{"compound": "In₂BiAs", "space_group": "I4̄2d", "method": "the relaxation of a second structure type (r2SCAN+rVV10)", "DFT band gap change on transformation to the α-NaFeO₂-type structure [eV]": 0.00, "relative volume change on going to the α-NaFeO₂-type phase [%]": -19.3}
{"compound": "MgBeTe₂", "space_group": "I4̄2d", "method": "the relaxation of a second structure type (r2SCAN+rVV10)", "DFT band gap change on transformation to the α-NaFeO₂-type structure [eV]": -2.47, "relative volume change on going to the α-NaFeO₂-type phase [%]": -17.7}